Relaxed structures from a DFT study of these cases:
- a C dangling bond (backed by three C) with added H near the interface of SiO2 on diamond(111)
- a C dangling bond (backed by three C) near the interface of SiO2 on diamond(111)

They can include metastable forms and reference structures, such as a clean host or a free molecule. Learned potentials proposed many of the starting structures, and made any amorphous part.

A periodic cell (C200H5O66Si24, charge -1), relaxed in HSE06:
295
Lattice="10.0686 0 0 1.2586 10.8996 0 0.5318 0.5294 20.6019" pbc="T T T"
C 0.137 0.118 0.709
C 2.665 0.115 0.727
C 5.169 0.1 0.677
C 7.688 0.113 0.702
C 1.39 2.304 0.73
C 3.909 2.3 0.697
C 6.427 2.291 0.704
C 8.962 2.296 0.749
C 2.638 4.488 0.744
C 5.165 4.482 0.711
C 7.695 4.465 0.714
C 1.374 6.645 0.695
C 8.931 6.63 0.749
C 3.895 6.669 0.73
C 6.422 6.663 0.721
C 2.659 8.84 0.692
C 5.167 8.831 0.743
C 7.676 8.822 0.717
C 10.197 8.827 0.689
C 10.201 4.47 0.772
C 2.655 1.57 1.231
C 5.167 1.563 1.188
C 7.689 1.563 1.232
C 10.21 1.568 1.239
C 6.424 3.747 1.22
C 3.909 3.753 1.229
C 2.638 5.935 1.224
C 5.162 5.931 1.246
C 7.675 5.919 1.228
C 1.392 8.107 1.194
C 3.909 8.11 1.228
C 6.42 8.109 1.239
C 8.937 8.101 1.227
C 2.653 10.289 1.239
C 5.175 10.282 1.226
C 7.685 10.284 1.229
C 10.203 10.284 1.201
C 8.951 3.749 1.265
C 1.385 3.753 1.267
C 10.197 5.916 1.257
C 2.654 1.57 2.775
C 5.165 1.565 2.753
C 7.685 1.565 2.768
C 10.21 1.566 2.777
C 1.394 3.746 2.792
C 3.909 3.748 2.771
C 6.424 3.746 2.767
C 8.941 3.747 2.789
C 2.642 5.931 2.766
C 5.166 5.926 2.774
C 7.679 5.922 2.769
C 10.203 5.93 2.782
C 1.392 8.107 2.75
C 3.904 8.1 2.752
C 6.428 8.106 2.769
C 8.943 8.109 2.765
C 2.654 10.284 2.767
C 5.173 10.288 2.762
C 7.684 10.289 2.765
C 10.203 10.284 2.752
C 1.397 0.841 3.291
C 3.91 0.843 3.284
C 6.424 0.843 3.275
C 8.946 0.839 3.276
C 2.653 3.023 3.296
C 5.165 3.019 3.28
C 7.682 3.019 3.286
C 10.205 3.02 3.3
C 1.391 5.203 3.293
C 3.905 5.202 3.28
C 6.424 5.198 3.282
C 8.941 5.202 3.289
C 2.646 7.378 3.271
C 5.167 7.377 3.275
C 7.684 7.381 3.278
C 10.203 7.385 3.277
C 3.912 9.539 3.253
C 1.391 9.559 3.268
C 6.428 9.562 3.278
C 8.945 9.563 3.273
C 1.404 0.834 4.832
C 3.902 0.837 4.831
C 6.422 0.846 4.816
C 8.947 0.842 4.815
C 2.653 3.028 4.837
C 5.161 3.022 4.827
C 7.683 3.021 4.822
C 10.208 3.021 4.835
C 1.392 5.207 4.825
C 3.907 5.206 4.818
C 6.427 5.202 4.816
C 8.942 5.207 4.819
C 2.645 7.377 4.807
C 5.172 7.376 4.808
C 7.688 7.385 4.812
C 10.203 7.388 4.814
C 3.912 9.53 4.765
C 1.392 9.559 4.806
C 6.429 9.562 4.81
C 8.946 9.568 4.812
C 6.421 2.298 5.335
C 8.945 2.295 5.335
C 2.651 4.489 5.342
C 5.167 4.484 5.332
C 7.684 4.478 5.328
C 10.201 4.485 5.335
C 1.39 6.658 5.329
C 3.909 6.655 5.325
C 6.431 6.656 5.322
C 8.944 6.663 5.325
C 2.644 8.819 5.309
C 5.177 8.82 5.31
C 7.688 8.843 5.32
C 10.205 8.841 5.324
C 3.911 10.943 5.293
C 1.397 11.017 5.326
C 6.423 11.02 5.328
C 8.943 11.022 5.326
C 1.406 2.302 5.36
C 3.896 2.303 5.362
C 3.911 10.682 6.733
C 6.418 2.304 6.874
C 8.948 2.301 6.871
C 1.392 2.39 6.912
C 3.908 2.391 6.919
C 2.651 4.514 6.884
C 5.183 4.519 6.872
C 7.688 4.483 6.861
C 10.185 4.519 6.867
C 1.383 6.66 6.869
C 3.913 6.661 6.865
C 6.444 6.662 6.86
C 8.942 6.675 6.859
C 2.624 8.796 6.854
C 5.201 8.797 6.852
C 7.689 8.85 6.856
C 10.207 8.844 6.862
C 6.408 11.023 6.86
C 8.943 11.026 6.866
C 11.481 11.02 6.856
H 2.651 0.851 7.145
C 2.647 10.225 7.339
C 5.175 10.224 7.338
C 5.146 1.59 7.392
C 7.682 1.578 7.387
C 10.221 1.586 7.386
C 1.362 3.821 7.388
C 3.938 3.822 7.403
C 6.427 3.767 7.372
C 8.943 3.761 7.367
C 7.688 5.937 7.369
C 2.649 5.951 7.392
C 5.186 5.951 7.375
C 10.192 5.954 7.373
C 1.385 8.092 7.378
C 3.91 8.099 7.357
C 6.453 8.102 7.364
C 8.944 8.127 7.363
C 7.678 10.307 7.375
C 10.21 10.302 7.371
C 2.647 1.974 7.556
C 5.157 1.594 8.928
C 7.683 1.584 8.935
C 10.204 1.591 8.922
C 1.382 3.796 8.934
C 6.431 3.77 8.902
C 8.943 3.775 8.891
C 7.695 5.944 8.906
C 2.65 5.958 8.95
C 5.186 5.957 8.915
C 10.193 5.953 8.908
C 1.401 8.121 8.931
C 3.917 8.134 8.879
C 6.443 8.133 8.903
C 8.947 8.128 8.892
C 2.669 10.303 8.88
C 5.15 10.305 8.876
C 7.68 10.312 8.92
C 10.206 10.306 8.907
C 2.643 1.674 8.997
C 3.916 3.796 8.97
C 1.399 0.868 9.432
C 3.881 0.873 9.416
C 8.942 0.861 9.433
C 7.7 3.044 9.412
C 5.167 3.05 9.441
C 10.188 3.053 9.417
C 6.445 5.226 9.432
C 8.943 5.222 9.391
C 2.671 7.416 9.448
C 5.191 7.425 9.377
C 7.693 7.394 9.423
C 10.207 7.396 9.424
C 1.408 9.578 9.416
C 3.912 9.58 9.373
C 6.412 9.589 9.426
C 8.943 9.585 9.412
C 6.416 0.865 9.452
C 2.647 3.082 9.533
C 1.371 5.242 9.454
C 3.924 5.243 9.457
H 8.94 5.214 10.475
H 3.913 9.575 10.457
O 3.829 0.832 10.825
O 8.921 0.85 10.836
O 7.753 3.061 10.809
O 10.135 3.068 10.814
O 7.715 7.348 10.836
O 10.21 7.357 10.83
O 5.24 7.498 10.752
O 1.439 9.548 10.826
O 8.943 9.588 10.818
O 1.399 0.818 10.863
O 6.402 0.862 10.875
O 5.169 3.038 10.852
O 6.498 5.22 10.857
O 1.299 5.269 10.871
O 3.948 5.272 10.874
O 2.724 7.481 10.876
O 6.372 9.586 10.851
O 2.637 3.134 10.971
Si 6.473 3.725 11.476
Si 1.296 3.796 11.53
Si 4.038 6.762 11.472
Si 8.966 8.128 11.47
Si 11.43 11.005 11.499
Si 6.355 11.058 11.518
O 4.467 6.86 13.006
O 6.572 3.591 13.064
O 0.998 3.739 13.101
O 9.028 8.262 13.06
O 11.326 10.916 13.098
O 6.201 11.096 13.13
O 7.176 6.805 14.077
Si 5.553 6.575 14.164
Si 5.851 3.629 14.503
Si 8.487 7.719 14.466
Si 4.888 0.786 14.647
O 4.781 2.416 14.634
Si 0.803 3.35 14.64
O 5.163 5.075 14.628
Si 11.479 11.156 14.682
O 0.72 1.758 14.889
O 9.738 6.947 15.184
O 6.321 0.546 15.325
O 9.492 3.925 15.261
O 2.093 4.024 15.35
O 5.146 7.611 15.302
O 2.527 10.161 15.296
O 8.187 8.948 15.49
O 10.097 10.858 15.484
O 4.994 10.97 15.554
O 6.956 3.628 15.673
Si 8.617 10.435 16.001
Si 8.318 4.133 16.349
Si 3.745 10.275 16.348
O 3.213 6.253 16.502
Si 2.364 4.89 16.677
Si 9.841 6.471 16.738
Si 4.413 7.32 16.688
O 8.413 5.681 16.888
O 3.967 8.824 17.052
O 10.966 5.381 17.152
O 8.435 10.599 17.611
O 8.428 3.263 17.698
O 3.081 3.849 17.691
O 5.503 6.665 17.692
O 10.256 7.753 17.667
O 3.291 11.131 17.651
Si 10.624 7.849 19.244
Si 8.261 10.763 19.205
Si 3.211 10.886 19.239
Si 8.28 3.486 19.271
Si 3.17 3.609 19.271
Si 5.664 6.522 19.273
O 3.243 0.641 19.928
O 5.691 0.568 19.852
O 8.231 0.641 19.894
O 0.668 0.663 19.909
O 4.441 2.847 19.884
O 6.965 2.812 19.899
O 1.895 2.877 19.918
O 5.692 5.033 19.89
O 8.276 4.98 19.896
O 1.86 7.127 19.871
O 6.937 7.246 19.914
O 4.412 7.256 19.938
O 8.18 9.319 19.911
O 10.71 9.337 19.863
O 3.239 9.391 19.872
O 9.558 2.839 19.963
O 3.122 5.058 19.951
O 9.43 7.089 19.966
H 10.733 4.994 20.29
H 5.704 9.361 20.261
